Computed values

compound & symmetry & case & theory & remark & result \\
\hline
InPtF$_{6}$ & C2/m & 2D sheet, 1 layer & rVV10 & doubtful: the average over energy may be far from the value at the Fermi level itself, and can even change the other way & D(E) averaged from about 0.2 eV below to about 0.2 eV above E$_{F}$ 0.614 states/eV per atom \\
CaLa4Zn5 & P4/mmm & (101) surface, 10.8 Å film & r²SCAN+rVV10 & doubtful & D(E) averaged from about 0.2 eV below to about 0.2 eV above E$_{F}$ 0.921 states/eV per atom \\
(100)-oriented TiWHf$_{2}$O$_{8}$ surface & Imm2 & 10.0 Å film & DFT (LDA) & - & D(E) averaged from about 0.2 eV below to about 0.2 eV above E$_{F}$ 0.575 states/eV per atom; spin polarization near the Fermi level 4.60 %; largest on-site spin moment 0.638 μB \\
Zn2ZrGe2 & Cmcm & - & DFT-r2SCAN & - & D(E) averaged from about 0.2 eV below to about 0.2 eV above E$_{F}$ 0.276 states/eV per atom \\
Ir3Ni7 & C2/m & - & DFT-HSE06 & - & D(E) averaged from about 0.2 eV below to about 0.2 eV above E$_{F}$ 0.893 states/eV per atom \\
(010)-oriented CoY$_{2}$Si$_{2}$ surface & C2/m & 6.1 Å film & DFT-PBEsol & - & D(E) averaged from about 0.2 eV below to about 0.2 eV above E$_{F}$ 0.953 states/eV per atom; largest on-site spin moment 0.000 μB \\
strontium palladium copper germanide (SrPdCuGe₂) & I4̄m2, #119 & (100) facet, 8.6 Å film & r²SCAN+SOC & - & D(E) averaged from about 0.2 eV below to about 0.2 eV above E$_{F}$ 0.577 states/eV per atom \\
(10$\bar{1}$0)-oriented Mo$_{6}$Nb surface & R$\bar{3}$ & 6.8 Å film & r²SCAN+SOC & - & D(E) averaged from about 0.2 eV below to about 0.2 eV above E$_{F}$ 0.979 states/eV per atom \\
(11$\bar{2}$0)-oriented GaCuNiLa surface & R3m & 6.3 Å film & HSE12s & - & D(E) averaged from about 0.2 eV below to about 0.2 eV above E$_{F}$ 0.645 states/eV per atom \\
(001)-oriented Ag$_{2}$Mg$_{4}$Ca surface & P4$_{2}$/mnm & 11.3 Å film & DFT (LDA) & doubtful & D(E) averaged from about 0.2 eV below to about 0.2 eV above E$_{F}$ 0.457 states/eV per atom \\
(001)-oriented Nb$_{2}$ScO$_{6}$ surface & P2$_{1}$/c & 8.5 Å film & DFT-PBEsol & - & D(E) averaged from about 0.2 eV below to about 0.2 eV above E$_{F}$ 0.164 states/eV per atom \\
(110)-oriented Ru$_{3}$Sc$_{4}$Si surface & P4/mmm & 11.4 Å film & DFT-r2SCAN & - & D(E) averaged from about 0.2 eV below to about 0.2 eV above E$_{F}$ 0.554 states/eV per atom \\
(010)-oriented PtNbSi surface & Pnma & 9.5 Å film & DFT-HSE06 & - & D(E) averaged from about 0.2 eV below to about 0.2 eV above E$_{F}$ 0.509 states/eV per atom \\
Rh$_{2}$YAs$_{2}$ & P4/nmm & - & DFT-PBEsol & - & D(E) averaged from about 0.2 eV below to about 0.2 eV above E$_{F}$ 0.585 states/eV per atom \\
(11$\bar{2}$0)-oriented Mo$_{2}$Zr$_{2}$C$_{3}$ surface & R3m & 4.7 Å film & r²SCAN+SOC & - & D(E) averaged from about 0.2 eV below to about 0.2 eV above E$_{F}$ 0.513 states/eV per atom \\
V2AlN & P63/mmc & (11-20) surface, 5.7 Å film & DFT-r2SCAN & - & D(E) averaged from about 0.2 eV below to about 0.2 eV above E$_{F}$ 0.866 states/eV per atom \\
(10$\bar{1}$0)-oriented CuPt$_{2}$SrSi$_{2}$ surface & P$\bar{3}$m1 & 10.8 Å film & DFT-PBEsol & doubtful & D(E) averaged from about 0.2 eV below to about 0.2 eV above E$_{F}$ 0.369 states/eV per atom \\
Al$_{3}$NiRh$_{2}$ & P4/mmm & - & DFT-HSE06 & - & D(E) averaged from about 0.2 eV below to about 0.2 eV above E$_{F}$ 0.296 states/eV per atom \\
(001)-oriented HgPd surface & P2$_{1}$3 & 13.0 Å film & DFT-HSE06 & - & D(E) averaged from about 0.2 eV below to about 0.2 eV above E$_{F}$ 0.220 states/eV per atom \\
(010)-oriented Sn$_{4}$NiLa$_{2}$ surface & Amm2 & 11.3 Å film & WC & - & D(E) averaged from about 0.2 eV below to about 0.2 eV above E$_{F}$ 0.786 states/eV per atom \\
(100)-oriented ordered Hf$_{0.5}$Ti$_{0.5}$NbGe surface & I4mm & 5.7 Å film & DFT-PBEsol & - & D(E) averaged from about 0.2 eV below to about 0.2 eV above E$_{F}$ 1.110 states/eV per atom \\
Ga$_{3}$Co$_{7}$ & C2/m & - & DFT-r2SCAN & - & D(E) averaged from about 0.2 eV below to about 0.2 eV above E$_{F}$ 0.492 states/eV per atom; spin polarization near the Fermi level -34.37 %; largest on-site spin moment 2.189 μB \\
(100)-oriented GaAu$_{2}$MgBa surface & I$\bar{4}$m2 & 6.6 Å film & DFT-r2SCAN & doubtful & D(E) averaged from about 0.2 eV below to about 0.2 eV above E$_{F}$ 0.442 states/eV per atom \\
(100)-oriented PtRh$_{2}$Ru surface & I$\bar{4}$m2 & 5.7 Å film & DFT-r2SCAN & - & D(E) averaged from about 0.2 eV below to about 0.2 eV above E$_{F}$ 1.416 states/eV per atom \\
(101)-oriented ThAsS surface & P4/nmm & 3.6 Å film & DFT-PBEsol & - & D(E) averaged from about 0.2 eV below to about 0.2 eV above E$_{F}$ 0.904 states/eV per atom \\
(110)-oriented ZnTi$_{2}$Ge$_{3}$ surface & Amm2 & 7.7 Å film & r²SCAN+D3(BJ) & - & D(E) averaged from about 0.2 eV below to about 0.2 eV above E$_{F}$ 0.487 states/eV per atom \\
(001)-oriented Co$_{2}$Fe$_{3}$ surface & I4/mmm & 7.0 Å film & DFT (LDA) & - & D(E) averaged from about 0.2 eV below to about 0.2 eV above E$_{F}$ 1.444 states/eV per atom; spin polarization near the Fermi level -75.03 %; largest on-site spin moment 2.817 μB \\
(110)-oriented InPu surface & P4/mmm & 8.8 Å film & DFT-PBEsol & - & D(E) averaged from about 0.2 eV below to about 0.2 eV above E$_{F}$ 3.472 states/eV per atom; spin polarization near the Fermi level 81.95 %; largest on-site spin moment 5.237 μB \\
Ti$_{2}$Ge & I4/mcm & - & HISS & - & D(E) averaged from about 0.2 eV below to about 0.2 eV above E$_{F}$ 0.328 states/eV per atom \\
VTi$_{2}$Ge$_{2}$ & P4/mbm & - & rev-vdW-DF2 & - & D(E) averaged from about 0.2 eV below to about 0.2 eV above E$_{F}$ 0.597 states/eV per atom \\
InPdPtLa & - & (10$\bar{1}$0) slab, about 8 Å thick & DFT-r2SCAN & - & D(E) averaged from about 0.2 eV below to about 0.2 eV above E$_{F}$ 0.552 states/eV per atom \\
Cu$_{8}$AuNi$_{2}$ & - & (001) slab, about 11 Å thick (on the ordered crystal's own axes), with Ag for the outermost Cu & DFT-r2SCAN & - & D(E) averaged from about 0.2 eV below to about 0.2 eV above E$_{F}$ 0.429 states/eV per atom \\